r²SCAN ΔSCF predicts that S on N's site next to interstitial H in BN in F-43m (charge 0, atom: B with 1 H at 1.14 Å, 3 N at 1.57 Å and 1 S at 2.00 Å, 1.1 Å from the defect) (remark: such values missed their lab check, which had only other elements) has a B 1s core-level shift (CLS) referenced to the ideal bulk crystal of -1.23 eV, an initial-state B 1s binding-energy shift with respect to the pristine crystal of -0.85 eV and a final-state contribution to the B 1s core-level shift relative to the perfect crystal of -0.38 eV.